Computed values

At the HSE06 level, AgMg2AlS4 (I-42m, #121) shows a computed bandgap of 3.5 eV.
At the r2SCAN level, a neutral vacant barium site in BaAg3Ga2 (Cmcm, #63) (barium-rich environment) shows an energy of formation of 2.4 eV.
According to the study of a defect (r2SCAN, against HSE06's band edges), a silicon-for-sulfur substitution in Cd4ZnS5 (R3m, #160) has a ΔE_f of the defect at midgap under optimal growth conditions for its formation of 2.36 eV.
At the an estimate of Ce³⁺'s light (r2SCAN+U ΔSCF and a learned potential's force constants, scaled to measurement) level, Na3GdI3Br3 (R3) shows an est. Ce(III) 5d-to-4f transition energy in emission of 3.23 eV.
According to r2SCAN, a neutral vacant nitrogen site in Sc2ThN3 (P-3m1, #164) (nitrogen-rich environment) has an energy of formation of 3.5 eV.
At the r2SCAN+rVV10 level, GaAsO4 (C2221) shows a density of 4.12 g cm⁻³ and an E_coh of 4.58 eV per atom. When GaAsO4 (hexagonal, P3121) is measured, the density is 4.2 g/cm³ (calculated from X-ray cell).
At the HSE06+D3 level, CuSbS3 (R-3, #148) shows a computed bandgap of 1.1 eV.
At the r2SCAN+U level, the (11-1) surface of Na2Mn(SO4)2 (C2/c) shows a surface energy of 0.4 J/m2.